Simulation summary

Within DFT (r2SCAN), tetragonal Ga$_6$La in P4/nbm is found to have a magnetic moment of 0.00 μB per atom.

triclinic Ga$_5$Ba$_3$KSe$_{10}$Cl$_2$ in P1 was studied in hybrid DFT (HSE06), where its theoretical least direct gap equals 3.47 eV and its theoretical band gap with spin-orbit coupling equals 3.33 eV.

CsSH in P21/m was studied in hybrid DFT (HSE06), where its theoretical band gap equals 4.31 eV.

trigonal TiPrSbO$_6$ in P312 was studied in hybrid DFT (HSE06) (remark: 4f levels left out), where its theoretical least direct gap equals 4.89 eV and its theoretical band gap with spin-orbit coupling equals 4.69 eV.

Within DFT (r2SCAN), a (11$\bar{2}$0) slab of trigonal Fe$_5$Ge in P$\bar{3}$m1 (slab: large) is found to have an adsorption energy of O by r2SCAN of -1.244 eV.

cubic Ti$_2$In$_2$O$_7$ in Fd$\bar{3}$m was studied in hybrid DFT (HSE06), where its theoretical least direct gap equals 2.28 eV and its theoretical band gap with spin-orbit coupling equals 2.06 eV.

Within the study of adsorption in HSE06+D4 (starting from r2SCAN's structures), the (0001) surface of ZrRuSi in P-62m is found to have an adsorption energy of H by HSE06+D4 of -1.268 eV.

Within r2SCAN+rVV10, orthorhombic Bi$_2$Ba$_3$O in Pbam is found to have a magnetic moment of 0.00 μB per atom.

The (211) surface of Cd2SnGeP4 in I-4 was studied in DFT (r2SCAN), where its surface energy equals 0.75 J/m².

Within r2SCAN+rVV10, orthorhombic CuNa$_2$Sb in Cmcm is found to have a formation energy of -0.35 eV per atom.

orthorhombic CdSHBr in Pmn2$_1$ was studied in r2SCAN+rVV10, where its shear modulus equals 13 GPa and its Young's modulus equals 36 GPa.

Within DFT (r2SCAN), TiV3 in P4/nmm is found to have a volume of 14.7 Å³ per atom.